First-principles data

1. K₂SrSnTe₄ (space group I-42m, no. 121): r2SCAN (remark: without LO-TO splitting) highest Γ-point phonon frequency 180 cm⁻¹
2. LuCuGe (space group P6₃mc, no. 186): r2SCAN enthalpy of formation -0.72 eV per atom
3. ZrTiAg (space group I4mm), +1% uniaxial strain along [100]: r²SCAN+D3(BJ) calculated electronic band gap 0.00 eV
4. Ga3Sb2 (space group P-3m1): PET-MAD-S 1.6 (machine-learned potential) enthalpy of formation 0.07 eV per atom